Calculated properties

According to rev-vdW-DF2, the reaction Al(CH3CH(CH2)CH3)2(dmap)* → Al(CH3CH(CH2)CH3)2* + dmap* on Al-terminated Ni2Al3(10-11) (dmap: 1-dimethylamino-2-propoxide) has a Al-O distance in the transition state (breaking bond) of 3.20 Å, a magnitude of the transition state's imaginary frequency (rigid slab) of 69 cm-1 and a zero-point correction to the forward barrier of -0.01 eV.
According to r²SCAN, a complex of substitutional Li on the Zn site and a F interstitial defect in monoclinic ZnGaInO$_{4}$ in P2/m, No. 10 (ordered cations, spin moment of 1 μB in the -1 charge state and 0 μB in the -2 charge state) (remark: the pair isn't bound at some charges; from an extrapolated curve; such values missed their lab check) has a relaxation energy (charge -1, from the geometry of charge -2) of 0.57 eV and a Huang Rhys factor (charge -1, from the geometry of charge -2) of 21.
At the r²SCAN+rVV10 level, cubic rocksalt (B1) AlN with beryllium and germanium substituting 12.5% and 12.5% of the cations, respectively (fully relaxed, single Al$_{36}$Be$_{6}$Ge$_{6}$N$_{48}$ SQS) shows a mean Bader charge of Al of 2.54 e, a mean Bader charge of Ge of 2.21 e, a mean Bader charge of Be of 1.75 e and a mean Bader charge of N of -2.40 e.
According to PBEsol on HSE06 geometries, interstitial O (charge +1; spin moment 1 μB; 0.1 Å into the amorphous Al2O3 from the interface; nearest its centre are O at 0.0 Å, O at 1.3 Å and Al at 1.8 Å) in a stack of bilayer of a-Al$_{2}$O$_{3}$ on top of a-SiO$_{2}$ (remark: atoms' shifts narrowly missed their lab check; one small model of the interface; a lower structure may be missing) has an initial-state O 1s binding-energy shift caused by the defect (one atom 2.8 Å from the defect's centre, the lower in value of 2 sorts there) of 0.26 eV, an initial-state O 1s binding-energy shift caused by the defect (mean over 2 atoms 2.8 Å from the defect's centre, the higher in value of 2 sorts there) of 0.60 eV, an initial-state O 1s binding-energy shift caused by the defect (one atom 2.9 Å from the defect's centre) of 0.54 eV, an initial-state O 1s binding-energy shift caused by the defect (one atom 3.0 Å from the defect's centre) of 0.56 eV, an initial-state Al 2p binding-energy shift caused by the defect (one atom 3.0 Å from the defect's centre) of 0.69 eV and an initial-state Si 2p binding-energy shift caused by the defect (mean over 2 atoms 3.3 Å from the defect's centre) of 0.58 eV.
According to r²SCAN+rVV10, a 6-atom Al cluster on bare TaC(100) (lowest heaped or upright form) has a shortest Al-Al distance within the cluster of 2.59 Å, a shortest distance to a surface C atom of 2.01 Å, a net Bader charge on the cluster of 3.12 e, a net Hirshfeld spin moment on the cluster of 0.0 μB and an adhesion energy against the free cluster frozen in this shape (positive if bound) of 11.75 eV.
At the LDA level, a (111)-oriented rock-salt MgO/ZnO superlattice (layers 2 and 1 cation planes thick, unstressed P$\bar{3}$m1 cell, pseudo-cubic axes ordered a ≤ b ≤ c, one domain at 0 K, strain held fixed) (remark: not checked against measurements; r2SCAN+rVV10 misses the rise in permittivity seen in real (Be,Mg)O films) shows a lowest principal static permittivity of 11.9, a middle principal static permittivity of 13.8 and a highest principal static permittivity of 13.8.
According to HSE06, C on Si's site near the interface of SiO2 on 4H-SiC(11-20) (2.0 Å into the amorphous SiO2 from interface 2, at a site bonded to 1 C + 3 O, Fermi level at the VBM of 4H-SiC, against graphite and Si) (remark: one site in one model; includes a wider rearrangement of the stack; its depth differs with its charge; not checked against measurements) has a formation energy (charge +2) of 5.66 eV.
According to ωB97M-V/C-PCM//B3LYP-D4, the cleavage of the Y–O bond by H$_{3}$PO$_{4}$ in water for the YCl$_{2}$(H$_{2}$O)-OY(OH)$_{2}$(H$_{2}$O) cluster model of Y$_{2}$O$_{3}$ (3 additional explicit waters, etchant concentration 1 mol/L, via initial coordination of the entering group to the metal) (remark: this method missed its lab check; includes the metal's uptake of water; the metal may hold too few waters; forms with a further bridge, which can be much lower, were left out) has a Gibbs energy of the second transition state relative to the separated reactants (Y-O forms, 25 °C) of -221.7 kJ/mol, a Gibbs energy of the second intermediate relative to the separated reactants (with the bond whole and a new group other than water on the metal, 25 °C) of -251.4 kJ/mol and a Gibbs energy of the third transition state relative to the separated reactants (H transfer, 25 °C) of -176.8 kJ/mol.
According to r²SCAN on HSE06 geometries, a complex of substitutional C on the Al site and substitutional Hf on the Al site in sapphire (Al$_{2}$O$_{3}$) (charge +1, spin 1/2, about C3 symmetry, nucleus: C with 3 O at 1.39 Å, part of the defect and with the most spin) (remark: this charge is never the stable one; in a test radical the isotropic part was over 25% off the all-electron value) has an isotropic ¹³C hyperfine coupling a of 558 MHz and an axial ¹³C hyperfine coupling b (A∥ = a + 2b) of 79.8 MHz.
According to rev-vdW-DF2, an ordered monolayer of the amine C6H7N (R-NH2 → RNH2*, R = phenyl) on bare Re(0001) (3.81 molecules per nm², 2 per cell) (remark: not checked against measurements) has a work function of the uncoated surface of 5.30 eV.
At the RPBE-D3(0) on r²SCAN+rVV10 geometries level, one B atom on free-standing monolayer 1H-MoS$_{2}$ with O in place of one S of the upper face (remark: barely checked against measurements; a lower state that displaces an atom of the sheet isn't counted) shows a binding energy (at its deepest site, against the free atom, positive if bound) of 2.98 eV and an energy relative to an adatom on the pristine sheet (at its deepest site) of -0.23 eV.
At the r²SCAN level, Zn diffusing interstitially in trigonal V$_{2}$N in P$\bar{3}$1m, No. 162 (remark: not checked against measurements) shows a migration barrier (within the (001) plane) of 1.43 eV, a migration barrier (in all three dimensions) of 2.60 eV and a solution energy at the highest saddle (against bulk Zn) of 6.65 eV.
According to TASK, V_N near the Si$_{3}$N$_{4}$/GaN(1$\bar{1}$00) interface (3-coordinated site (all Si) in amorphous Si$_{3}$N$_{4}$, 3.5 Å away from interface 2) (remark: one site in one model; a metastable level in HSE06; the defect moves or rebonds away from this site; the same calculation in HSE06 missed its lab check) has a transition level above valence band of GaN (0/-1) of 2.35 eV.
At the r²SCAN+rVV10 level, the etch step (*P)2(*PF)GaF → the surface without it + GaF(g) (GaF leaving; once the site has reacted with 1 F2) on bare GaP(110) (1.25 nm² cell) (remark: not checked against measurements; a spin crossing wasn't calculated; a structure isn't fully relaxed; it's only for a move to another site; its electronic state is in doubt; the saddle may be that of another motion) shows an activation barrier of 3.13 eV and a reverse barrier (from the adsorbed products) of 1.18 eV.
According to HSE06, a complex of substitutional O on the As site and an As vacancy defect in cubic GaAs (total magnetic moment 1 μB for q = -1 and 0 μB for q = -2, metastable configuration at q = -1) (remark: one charge is never the lowest (negative U); the same atoms are lower as another defect) has a transition level above valence band (-1/-2) of 1.06 eV and a transition level below conduction band (-1/-2) of 0.29 eV.
At the LDA level, an α-In$_{2}$Se$_{3}$-type monolayer of AlGaS$_{2}$Se with S-Al-Se-Ga-S stacking from the bottom (relaxed from polar initial positions, fourfold metal on the lower side, sixfold on the upper) (remark: not checked against measurements; another form is lower than the polar one) shows a lattice constant of 3.597 Å, a thickness between its outer atomic planes of 6.05 Å, a height of the middle anion above the metals' mean of 0.329 Å, an out-of-plane 2D polarization (positive upward) of -13.97 pC/m and an electrostatic potential step (vacuum above minus below) of -1.578 V.